DFT results

* yttrium platinum germanide (YPt5Ge) (space group No. 123): r2SCAN E_f -0.84 eV atom⁻¹
* Rh2InSn2 intermetallic (space group No. 59): r2SCAN modulus of elasticity in shear 42.0 GPa, Young's modulus of elasticity 113 GPa, lateral contraction ratio ν 0.35, density ρ 9.55 g cm⁻³, B 126 GPa, universal anisotropy 0.09
* Zn7(SO4)2(OH)10 (space group P-1): r2SCAN V/N 9.7 A^3/atom
* MgIrSb (space group F-43m): r2SCAN L* (CIELAB colour) 74, a* (CIELAB colour) -2, b* -3, CIELAB chroma C* 4
* Hf6MoZn5 intermetallic (space group No. 65): r2SCAN plasma energy 2.61 eV, vF,rms 2.71 ×10⁵ m/s, ρ·λ 20.6 ×10⁻¹⁶ Ω m², lowest Drude plasma frequency 2.02 eV, ωp,max 3.09 eV, ρλ along the most favorable axis 15.3 ×10⁻¹⁶ Ω m²
* C30H36N2O2 (space group No. 2): r2SCAN+rVV10 average Bader volume per C atom 9.3 Å^3, average Bader volume per H atom 6.3 Å^3, average Bader volume per O atom 17.5 Å^3, average Bader volume per N atom 13.3 Å^3
* Yb3Ir3Ga8 intermetallic (space group No. 71): r2SCAN B 97.7 GPa
* ZrPd2Pt (space group P4/mmm): r2SCAN (remark: metallic, and in good metals electrons carry most of the heat) κe (Wiedemann–Franz, 300 K) 53 W m-1 K-1, B/G 2.19, vl 5.05 km s⁻¹, vt 2.69 km s⁻¹, average sound speed v_avg 3.01 km s⁻¹, Debye temperature (ΘD) 355 K, glass limit of κ_lat 0.91 W m-1 K-1
* TiMnRuSn intermetallic (space group No. 119): r2SCAN Mn-site μ_spin magnitude (incl. SOC) 3.70 μB
* nickel oxide (Ni15O28) (space group No. 2): HSE06 calculated band gap Eg 1.96 eV
* rubidium thallium titanium iodide (RbTl2TiI6) (space group No. 1): r2SCAN+U+rVV10 average Bader volume per Rb atom 29.0 Å^3, average Bader volume per Tl atom 35.3 Å^3, average Bader volume per Ti atom 11.8 Å^3, average Bader volume per I atom 51.8 Å^3
* RuAuZn intermetallic (space group No. 129): r2SCAN plasma energy 5.28 eV, vF,rms 6.03 ×10⁵ m/s, ρ·λ 11.7 ×10⁻¹⁶ Ω m², lowest Drude plasma frequency 3.05 eV, ωp,max 6.10 eV, ρλ along the most favorable axis 8.78 ×10⁻¹⁶ Ω m²
* V3Cr5 intermetallic (space group No. 123): r2SCAN (remark: metallic, and in good metals electrons carry most of the heat) B/G 1.41, vl 5.78 km s⁻¹, vt 3.49 km s⁻¹, average sound speed v_avg 3.86 km s⁻¹, Debye temperature (ΘD) 492 K, glass limit of κ_lat 1.3 W m-1 K-1
* K3LuO7Si2 (space group No. 194): r2SCAN mh* (ab plane) 1.8 m₀
* samarium ruthenium germanide (SmRuGe) (space group No. 129): r2SCAN (remark: 4f levels left out) calculated band gap Eg 0.00 eV
* ScPtZn11 (space group C2/m): r2SCAN single-crystal elastic constant C11 152 GPa, single-crystal elastic constant C12 78.8 GPa, single-crystal elastic constant C13 83.6 GPa, single-crystal elastic constant C22 156 GPa, single-crystal elastic constant C23 87.9 GPa, single-crystal elastic constant C33 158 GPa
* La3MnO6S3W (space group No. 176): r2SCAN E_f -2.77 eV atom⁻¹
* HfBe5 intermetallic (space group No. 191): r2SCAN occupation n_5d per Hf atom 2.8, centroid of the occupied Hf 5d PDOS (EF = 0) -2.26 eV
* Sc4Co3Ga16 (space group P4/mmm): r2SCAN average Bader volume per Sc atom 11.4 Å^3, average Bader volume per Co atom 13.9 Å^3, average Bader volume per Ga atom 17.4 Å^3
* ordered Cs1.5Li0.5MgBr4 (space group No. 164): r2SCAN+rVV10 E_f -1.85 eV atom⁻¹
* MnAu8Zn2 (space group C2/m): r2SCAN average Bader volume per Mn atom 11.1 Å^3, average Bader volume per Au atom 18.8 Å^3, average Bader volume per Zn atom 11.2 Å^3
* Ca3Ce2HfP6 (space group C2/m): r2SCAN hole effective mass along [010] 0.84 m₀, m*h,a 0.84 m₀, mh* (⊥ ab plane) 1.3 m₀
* Sr2Ag4InSn3 intermetallic (space group No. 115): r2SCAN plasma energy 5.03 eV, vF,rms 7.67 ×10⁵ m/s, ρ·λ 15.3 ×10⁻¹⁶ Ω m², lowest Drude plasma frequency 4.33 eV, ωp,max 5.34 eV, ρλ along the most favorable axis 13.4 ×10⁻¹⁶ Ω m²
* ordered RhSn0.25Si0.75 (space group No. 6): r2SCAN unscreened intraband plasma energy 3.46 eV, minimum Drude plasma frequency over polarization directions 1.70 eV, energy of the lowest-lying plasmon 20.03 eV, absorptance averaged over the solar spectrum in the opaque limit 52 %, light transmittance τv of a 10 nm layer 22 %, width of the hyperbolic region 0.26 eV